First-principles data

Within r2SCAN, Pd$_{6}$VHf (P6$_{3}$/mmc, no. 194) is found to have a computed E$_{g}$ of 0.00 eV.

AlP$_{3}$N$_{3}$HBr$_{4}$Cl$_{6}$ (P-1, no. 2) was studied in r²SCAN+rVV10, where its compression modulus equals 9 GPa.

Within r²SCAN+U, inverse spinel cobalt gallate (Imma, no. 74) is found to have an average net Bader charge per Co atom of 1.39 e, an average net Bader charge per Ga atom of 1.97 e and an average net Bader charge per O atom of -1.33 e.

CaZnAs (C2/m) was studied in r2SCAN, where its stiffness coefficient c$_{44}$ equals 18.9 GPa, its stiffness coefficient c$_{55}$ equals 35.3 GPa, its stiffness coefficient c$_{66}$ equals 36.4 GPa, its stiffness coefficient c$_{15}$ equals -4.0 GPa, its stiffness coefficient c$_{25}$ equals -8.4 GPa and its stiffness coefficient c$_{35}$ equals 4.9 GPa.

Within r2SCAN, BaBF$_{10}$P (P-62m, no. 189) is found to have an electron density-of-states effective mass of 0.65 m0, an effective density of states for electrons at T = 300 K of 1.3e+19 cm⁻³, an energy difference between the first and second conduction bands of 0.90 eV, an effective mass of a hole (m*$_{h}$) of 35 m0, a hole DOS effective mass of 19 m0 and a VB effective density of states at 300 K of 2.2e+21 cm⁻³.

Within r2SCAN, YMg3Au4 (P4/mmm) is found to have a V/N of 19.1 A^3/atom.

Within r2SCAN, GaMg (Pmma, no. 51) is found to have a Ga-4s N(E$_{F}$) per eV per Ga atom of 0.10 and a Ga-4p N(E$_{F}$) per eV per Ga atom of 0.38.

Within r2SCAN, TiSbS$_{2}$ (C2/c, no. 15) is found to have an average net Bader charge per Ti atom of 1.74 e, an average net Bader charge per Sb atom of 0.40 e and an average net Bader charge per S atom of -1.07 e.

GaIrU (P-62m, no. 189) was studied in r2SCAN, where its stiffness coefficient c$_{11}$ equals 208 GPa, its stiffness coefficient c$_{12}$ equals 88.7 GPa, its stiffness coefficient c$_{13}$ equals 132 GPa, its stiffness coefficient c$_{33}$ equals 245 GPa and its stiffness coefficient c$_{44}$ equals 62.2 GPa.

Within r2SCAN, Yb2MgSi2 (P4/mbm) (remark: metallic, and in good metals electrons carry most of the heat) is found to have a ratio of bulk to shear moduli (K/G) of 1.21, a P-wave velocity V$_{P}$ of 4.48 km/s, a transverse wave speed c$_{T}$ of 2.81 km/s, a mean sound velocity v$_{m}$ of 3.10 km/s, a Debye temp. of 331 K and a κ$_{L}$,min of 0.72 W/m·K.

Ru$_{2}$LaC$_{2}$ (Fddd, no. 70) was studied in r2SCAN, where its wavelength of the reflectance dip equals 480 nm and its reflectance at the dip equals 44 %.

Nb1 Te4 W1 (Cm) was studied in r²SCAN+rVV10, where its σ$_{abs}$/V for a small spherical nanoparticle in water at λ = 400–700 nm equals 9.5 μm²/μm³ and its σ$_{abs}$/V for a small spherical nanoparticle in water at λ = 700–1350 nm equals 6.0 μm²/μm³.